Computed values

Calculations on the Sr4Au3Zn (010) surface in Pmm2 (slab: large) with BEEF-vdW, on RPBE's structures yield a COOH adsorption energy (BEEF-vdW) of -1.43 eV, a HCOO adsorption energy (BEEF-vdW) of -3.20 eV and an E_ads(COOH) − E_ads(HCOO) (BEEF-vdW) of 1.77 eV.